{"formula": "Gd2TiRuO7", "sg": "Fd-3m", "case": "random alloy", "xc": "DFT-r2SCAN", "mixing energy [meV/atom]": 12.4, "enthalpic interaction parameter [eV per shared site]": 0.273, "crystallographic density Dx [g/cm^3]": 7.18, "volume expansion relative to Vegard's rule [%]": 0.1}
{"formula": "Ca₃Ge₀.₆₁₉Sn₀.₃₈₁O", "sg": "Pm3̄m", "case": "disordered solid solution", "xc": "DFT-r2SCAN", "mixing energy [meV/atom]": 2.7, "enthalpic interaction parameter [eV per shared site]": 0.058, "crystallographic density Dx [g/cm^3]": 3.51, "volume expansion relative to Vegard's rule [%]": 0.0}
{"formula": "Ti₂.₂₅Nb₀.₇₅B₄", "sg": "Immm", "case": "disordered solid solution", "xc": "DFT-r2SCAN", "mixing energy [meV/atom]": -23.0, "enthalpic interaction parameter [eV per shared site]": -0.287, "crystallographic density Dx [g/cm^3]": 5.30, "volume expansion relative to Vegard's rule [%]": 0.0}
{"formula": "Zr4.333Nb1.667Ni16Ge7", "sg": "Fm-3m", "case": "random alloy", "xc": "DFT-r2SCAN", "mixing energy [meV/atom]": -1.1, "enthalpic interaction parameter [eV per shared site]": -0.027, "crystallographic density Dx [g/cm^3]": 8.71, "volume expansion relative to Vegard's rule [%]": 0.0}
{"formula": "Ti₃Al₀.₂₅Si₀.₇₅C₂", "sg": "P6₃/mmc", "case": "disordered solid solution", "xc": "DFT-r2SCAN", "mixing energy [meV/atom]": -0.7, "enthalpic interaction parameter [eV per shared site]": -0.023, "crystallographic density Dx [g/cm^3]": 4.45, "volume expansion relative to Vegard's rule [%]": -0.1}
{"formula": "Cr₀.₅Sc₀.₅N", "sg": "Fm3̄m", "case": "disordered solid solution", "xc": "DFT-r2SCAN", "mixing energy [meV/atom]": 27.3, "enthalpic interaction parameter [eV per shared site]": 0.219, "net spin magnetization [μB/atom]": 0.00, "crystallographic density Dx [g/cm^3]": 5.14, "volume expansion relative to Vegard's rule [%]": 0.1}
{"formula": "Cu₂CdGeTe₁.₅Se₂.₅", "sg": "I4̄2m", "case": "disordered solid solution", "xc": "r2SCAN+rVV10", "mixing energy [meV/atom]": 13.8, "enthalpic interaction parameter [eV per shared site]": 0.117, "crystallographic density Dx [g/cm^3]": 5.89, "volume expansion relative to Vegard's rule [%]": 0.0}
{"formula": "Ba0.75Sr1.25SiO4", "sg": "Pnma", "case": "random alloy", "xc": "DFT-r2SCAN", "mixing energy [meV/atom]": 10.2, "enthalpic interaction parameter [eV per shared site]": 0.153, "crystallographic density Dx [g/cm^3]": 4.88, "volume expansion relative to Vegard's rule [%]": 1.0}
{"formula": "V0.75Sc0.25B2", "sg": "P6/mmm", "case": "random alloy", "xc": "DFT-r2SCAN", "mixing energy [meV/atom]": 2.6, "enthalpic interaction parameter [eV per shared site]": 0.042, "crystallographic density Dx [g/cm^3]": 4.78, "volume expansion relative to Vegard's rule [%]": -0.7}
{"formula": "Mn₀.₀₆₇Al₀.₉₃₃As", "sg": "F4̄3m", "case": "disordered solid solution", "xc": "DFT-r2SCAN", "mixing energy [meV/atom]": 13.5, "enthalpic interaction parameter [eV per shared site]": 0.434, "net spin magnetization [μB/atom]": 0.13, "crystallographic density Dx [g/cm^3]": 3.76, "volume expansion relative to Vegard's rule [%]": 0.1}
{"formula": "Pt₃In₀.₇₅Mn₀.₂₅", "sg": "Pm3̄m", "case": "disordered solid solution", "xc": "DFT-r2SCAN", "mixing energy [meV/atom]": 9.7, "enthalpic interaction parameter [eV per shared site]": 0.207, "net spin magnetization [μB/atom]": 0.30, "crystallographic density Dx [g/cm^3]": 17.9, "volume expansion relative to Vegard's rule [%]": 0.2}
{"formula": "Al₀.₈₉₂In₀.₁₀₈P", "sg": "F4̄3m", "case": "disordered solid solution", "xc": "r2SCAN+rVV10", "mixing energy [meV/atom]": 4.1, "enthalpic interaction parameter [eV per shared site]": 0.085, "crystallographic density Dx [g/cm^3]": 2.68, "volume expansion relative to Vegard's rule [%]": -0.2}
{"formula": "Pb0.5Rh0.5O2", "sg": "P42/mnm", "case": "random alloy", "xc": "DFT-r2SCAN", "mixing energy [meV/atom]": 73.8, "enthalpic interaction parameter [eV per shared site]": 0.885, "net spin magnetization [μB/atom]": 0.17, "crystallographic density Dx [g/cm^3]": 8.49, "volume expansion relative to Vegard's rule [%]": 0.3}
{"formula": "Tb₀.₅Bi₁.₅S₃", "sg": "Pnma", "case": "disordered solid solution", "xc": "r2SCAN+rVV10", "mixing energy [meV/atom]": 18.2, "enthalpic interaction parameter [eV per shared site]": 0.243, "crystallographic density Dx [g/cm^3]": 6.79, "volume expansion relative to Vegard's rule [%]": -1.0}
{"formula": "Ta₂V₀.₇₅Cr₀.₂₅O₆", "sg": "P4₂/mnm", "case": "disordered solid solution", "xc": "r2SCAN+U", "mixing energy [meV/atom]": -1.0, "enthalpic interaction parameter [eV per shared site]": -0.049, "crystallographic density Dx [g/cm^3]": 8.09, "volume expansion relative to Vegard's rule [%]": -0.1}
{"formula": "Gd₂Ti₀.₅Ru₁.₅O₇", "sg": "Fd3̄m", "case": "disordered solid solution", "xc": "DFT-r2SCAN", "mixing energy [meV/atom]": 8.6, "enthalpic interaction parameter [eV per shared site]": 0.251, "crystallographic density Dx [g/cm^3]": 7.49, "volume expansion relative to Vegard's rule [%]": 0.1}